Computed values

Crystal; System; Method; Remark; Length of the shortest ruthenium–aluminum bond [Å]; Longest Ru–Al bond length [Å]; Lower end of the Ru–Ru bond-length range [Å]; Longest Ru–Ru bond [Å]; Ru–O(ads) bond length [Å]
RuAl(110) (clean surface); "surface Ru atom (bonded to 6 Al and 4 Ru, and to O of the adsorbate; 0.1 Å above the adsorbate-free surface's top heavy atom) beside intact adsorbed MoOCl4, θ = 1.00 nm⁻²"; r2SCAN+rVV10; at best metastable, as a reacted form is lower; 2.61; 2.67; 2.91; 3.02; 2.06